DFT results

Within optB88-vdW//rev-vdW-DF2, CH₂CHCCH* → CH₂CHCC* + H* on the Mo/N-terminated β-Mo₂N(001) surface (remark: not checked against measurements; the program warned about an electronic state) is found to have a ΔE_rxn (species adsorbed separately) of 0.04 eV.

the reaction CH₃C(C)C(C)CH₃* + O* → CH₃C(C)C(C)CH₂* + OH* on the Ru(101̄1) surface was studied in optB88-vdW//rev-vdW-DF2 (remark: not checked against measurements), where its ΔE_rxn (species adsorbed separately) equals 0.74 eV.

the dissociation Al(C₂H₅)₂(acac)* → Al(C₂H₅)₂* + acac* on the Al/Ni-terminated NiAl(110) surface (acac: acetylacetonate) was studied in r²SCAN+rVV10//rev-vdW-DF2 (remark: this method puts whole depositions too far uphill), where its ΔE_rxn (species adsorbed separately) equals 0.59 eV.

The reaction NH2* + H* → NH3(g) (recombinative desorption) at an adatom and the nearest rest atom (N-H and In-NH2) on otherwise H-covered InN(0001)-2×2 with N adatoms (1.30 nm² cell) was studied in HSE06-D3(BJ)//r²SCAN+rVV10 (remark: not checked against measurements; a structure isn't fully relaxed), where its reaction energy ΔEr to the isolated products equals 2.86 eV and its desorption energy of the gaseous product equals 1.18 eV.

Within rev-vdW-DF2, *Ti(NH)I₄ + *H → *Ti(NH)I₃ + *HI on the mixed N/Ti-terminated TiN(100) surface (remark: this method puts whole depositions too far uphill) is found to have a ΔE_rxn (species adsorbed separately) of 0.13 eV.

Within RPBE//rev-vdW-DF2, conversion of the ring species cyclo[C(CHCH)CHCHCHCHCH]* to cyclo[C(CCH)CHCHCHCHCH]* with release of H* onto Mo(110) (remark: not checked against measurements) is found to have a ΔE_rxn (species adsorbed separately) of -0.62 eV.

Within optB88-vdW//rev-vdW-DF2, O₃* dissociation to O₂* + O* at the (111) surface of nickel (remark: not checked against measurements; a stray imaginary mode, so a lower structure may lie near) is found to have a ΔE_rxn (species adsorbed separately) of -2.51 eV.

SiCl₃OC(CH₃)(CHC(CH₃)(O))* → acac* + SiCl₃* on the Si-terminated (011) surface of MnP-type RhSi (b < a < c) (acac: acetylacetonate) was studied in r²SCAN+rVV10//rev-vdW-DF2 (remark: not checked against measurements; a lower, chelated state may have been missed), where its ΔE_rxn (species adsorbed separately) equals -0.30 eV.

Within optB88-vdW//rev-vdW-DF2, the reaction IrCl₃* + H* → IrCl₂* + HCl* on the Ir(111) surface (remark: this method puts whole depositions too far uphill; a bond is so stretched that an adsorbate may be little more than its pieces) is found to have a ΔE_rxn (species adsorbed separately) of 0.86 eV.

The reaction butanal → butanal* (bound by its C and its O) on Cu₂O(100) model of the Cu native oxide, with 5.6 bridging OH sites per nm² (A = 1.43 nm² per cell) was studied in r²SCAN+rVV10 (remark: not checked against measurements), where its energy of the adsorbed products relative to the separated reactants equals -0.97 eV.

Within r²SCAN+rVV10//rev-vdW-DF2, the reaction Ti(N(CH3)2)2Cl2* + SiI3* → Ti(N(CH3)2)2Cl* + SiClI3* on Si-terminated C54-TiSi2(111) (remark: this method puts whole depositions too far uphill) is found to have a ΔE_rxn (species adsorbed separately) of 1.44 eV.

the surface reaction CH₂CH* → C₂H₂* + H* on the Si-terminated IrSi(011) surface (axes b < a < c) was studied in optB88-vdW//rev-vdW-DF2 (remark: not checked against measurements), where its ΔE_rxn (species adsorbed separately) equals 0.23 eV.

The reaction [C6H6N]* + TaCl5 → Cl* + [C6H6N]TaCl4 at a full inhibitor layer of aniline (bound by aniline → C6H6N* + ½ H2; 5.4 per nm²), less one molecule per cell, on Cu (111), bare (A = 1.48 nm² per cell) was studied in r²SCAN+rVV10 (remark: not checked against measurements), where its ΔE, separated reactants → separated products equals -0.77 eV.

Within RPBE//rev-vdW-DF2, the dissociation of adsorbed SiI₃OCH₃ into adsorbed CH₃O and SiI₃ on the Si-terminated TaSi₂(101̄2) surface (remark: not checked against measurements) is found to have a ΔE_rxn (species adsorbed separately) of -0.85 eV.

The reaction BH3(g) → BH2* + H* (dissociative adsorption; BH2 goes to the C atom and H to the Si atom) at two bonded surface atoms (bare Si and bare C) on otherwise H-covered 4H-SiC(112̄0) (A = 1.07 nm² per surface cell) was studied in rev-vdW-DF2//r²SCAN+rVV10 (remark: not checked against measurements), where its reaction energy from separated reactants to product equals -3.03 eV.

Ni(CH₃NC(CH₂)NCH₃)* → Ni* + CH₃NC(CH₂)NCH₃* on the Si-terminated NiSi₂(111) surface was studied in rev-vdW-DF2 (remark: this method puts whole depositions too far uphill), where its ΔE_rxn (species adsorbed separately) equals -0.32 eV.

Within HSE06-D3(BJ)//r²SCAN+rVV10, the etch step (*Ge)2(*SiH)SiH + F2(g) → (*Ge)(*SiH)SiHF + *GeF (F2 breaking the Si-Ge back bond; Ge in place of two of the site's Si neighbours) on Si(100)-(2×1) slab fully H-capped at the dimers, one H per dimer atom (surface area of 1.18 nm² per cell) (remark: not checked against measurements) is found to have a reaction energy relative to the separated reactants of -6.03 eV.

the reaction SiN(CH3)2* → N(CH3)2* + Si* on Si-terminated HfSi(210) (axes b < c < a) was studied in optB88-vdW//rev-vdW-DF2 (remark: not checked against measurements), where its ΔE_rxn (species adsorbed separately) equals 0.34 eV.

Within rev-vdW-DF2//r²SCAN+rVV10, the reaction [C6H5S]* + MoCl5 → Cl* + [C6H5S]MoCl4 at a full inhibitor layer of benzenethiol (bound by PhSH + NH2* → C6H5S* + NH3; 3.4 per nm²), less one molecule per cell, on amorphous Si₃N₄ film surface with NH₂ and NH site densities of 4.3 and 4.3 nm⁻², respectively (A = 1.16 nm² per cell) (remark: not checked against measurements; its edge-sharing tetrahedra may be unusually reactive; one patch of a glass that a learned potential made; the slab has a lower form) is found to have a ΔE, separated reactants → separated products of -0.12 eV.

the reaction AlH(CH₃)₂* + RhCl(CO)₂* → AlH(CH₃)₂Cl* + Rh(CO)₂* on the Al/Rh-terminated RhAl(110) surface was studied in rev-vdW-DF2 (remark: this method puts whole depositions too far uphill; a bond is so stretched that an adsorbate may be little more than its pieces), where its ΔE_rxn (species adsorbed separately) equals -0.78 eV.

The reaction 2 As (top layer) → As2(g) + a dimer vacancy (desorption of a group V dimer) at the two atoms of one dimer (bare As and bare As) on clean GaAs(001)-β2(2×4), strained by +3.0% in its plane (upper dimer, 2.71 nm² supercell) was studied in ωB97M-V//r²SCAN+rVV10 (remark: not checked against measurements; for the first to leave a perfect terrace), where its reaction energy ΔEr to the isolated products equals 3.51 eV.

Within optB88-vdW//r²SCAN+rVV10, the reaction O-H* + IiPr → O* and (IiPr·H)* (IiPr = 1,3-diisopropylimidazol-2-ylidene) on methylated amorphous SiO₂ as a model for SiOCH, with 2.8 Si–CH₃ nm⁻² and 1.4 OH nm⁻² (A = 1.45 nm² per cell) (remark: not checked against measurements; one patch of a glass that a learned potential made; the slab may have a lower form) is found to have an energy of the adsorbed products relative to the separated reactants of -1.92 eV.

The reaction Ge (adatom) + Ga (top layer) → Ge (top layer) + Ga (adatom) (an adatom's exchange into the top layer) on clean GaN(11-20) (1.14 nm² cell) was studied in HSE06-D3(BJ)//r²SCAN+rVV10 (remark: not checked against measurements), where its reaction energy equals -0.56 eV.

Within HSE06-D3(BJ)//r²SCAN+rVV10 with a ωB97M-V cluster correction, the reaction SiH2* → Si* + H2(g) (elimination from an adsorbed fragment; the group's H leaves with one of its own H atoms) bridging the two atoms of one dimer (Ge and Ge) on otherwise H-covered Ge(001) with a (2×1) reconstruction (A = 2.56 nm² per surface cell) (remark: not checked against measurements) is found to have a reaction energy ΔEr to the isolated products of 1.46 eV, a reaction energy to the adsorbed products, before desorption of 1.42 eV and a desorption energy of the gaseous product of 0.04 eV.

the surface reaction Al(C₂H₅)₂* + TaCl₅* ⟶ Al(C₂H₅)₂Cl* + TaCl₄* on the Al-terminated Al₃Ta(110) slab was studied in rev-vdW-DF2 (remark: this method puts whole depositions too far uphill; the program warned about an electronic state), where its ΔE_rxn (species adsorbed separately) equals -1.43 eV.

The reaction O-H* + Hf(NMe2)4 → O-Hf(NMe2)3* + HNMe2 (Hf(NMe2)4 = tetrakis(dimethylamido)hafnium) at a full inhibitor layer of bis(dimethylamino)dimethylsilane (bound by SiMe2(NMe2)2 + H* → SiC4H12N* + C2H7N; 1.7 per nm²) on OH-terminated amorphous HfO₂ (6.7 OH nm⁻²) (A = 1.19 nm² per cell) was studied in r²SCAN+rVV10 (remark: not checked against measurements; includes a rearrangement of the surface; one patch of a glass that a learned potential made), where its energy of the adsorbed products relative to the separated reactants equals -1.22 eV and its ΔE, separated reactants → separated products equals -0.51 eV.

Within optB88-vdW//r²SCAN+rVV10, the reaction O-H* + MoO2Cl2 → O-MoO2Cl* + HCl at a full inhibitor layer of butylphosphonic acid (bound by BuPO3H2 + OH* → PC4H10O3* + H2O; 5.4 per nm²), less one molecule per cell, on amorphous Al2O3 with 7.2 OH per nm² (1.11 nm² cell) (remark: not checked against measurements; one patch of a glass that a learned potential made; the reference layer relaxed to a lower form; the slab has a lower form) is found to have an energy of the adsorbed products relative to the separated reactants of -0.29 eV and a ΔE, separated reactants → separated products of -0.87 eV.

Within rev-vdW-DF2, the reaction BHF* → BF* + H* on W(110) (remark: not checked against measurements) is found to have a ΔE_rxn (species adsorbed separately) of -0.28 eV.

Within rev-vdW-DF2, the reaction Mo((CH3)3CN)2(N(CH3)2)* → Mo((CH3)3CN)(N(CH3)2)* + (CH3)3CN* on Si-terminated Mo3Si(110) (remark: this method puts whole depositions too far uphill) is found to have a ΔE_rxn (species adsorbed separately) of -0.65 eV.

Within r²SCAN+rVV10//rev-vdW-DF2, Al(acac)* → Al* + acac* on the Co(0001) surface (acac: acetylacetonate) (remark: this method puts whole depositions too far uphill) is found to have a ΔE_rxn (species adsorbed separately) of 1.41 eV.

the reaction SiN(CH3)2* → N(CH3)2* + Si* on Si-terminated hexagonal MoSi2(10-11) was studied in optB88-vdW//rev-vdW-DF2 (remark: not checked against measurements), where its ΔE_rxn (species adsorbed separately) equals 0.05 eV.

Within RPBE//rev-vdW-DF2, the decomposition of adsorbed SiH₃ to adsorbed SiH₂ and adsorbed H on silicon-terminated TiSi(210) (indexed with b < c < a) (remark: not checked against measurements) is found to have a ΔE_rxn (species adsorbed separately) of 0.13 eV.